formula	symmetry	functional	direct absorption onset at α = 1 μm⁻¹ [eV]	computed offset of the absorption onset above the band gap [eV]	direct absorption onset at α = 10 μm⁻¹ [eV]	589 nm absorption coefficient due to k-conserving transitions [per μm]	ideal PCE at 0.5 μm absorber thickness (direct transitions only) [%]
strontium bromate	Cc, No. 9	r²SCAN shifted to the HSE06 gap	6.11	0.07	6.26	0.00	0.0
C18H12O6Si	P-1, No. 2	r²SCAN+rVV10 shifted to the HSE06 gap	4.01	0.02	4.17	0.00	0.0
Rb3TcCl7	Cm	r²SCAN+rVV10 shifted to the HSE06 gap	3.20	0.02	3.60	0.00	2.8
Mo3K2As4O20	C2/c, No. 15	r²SCAN shifted to the HSE06 gap	4.47	0.14	5.25	0.00	0.0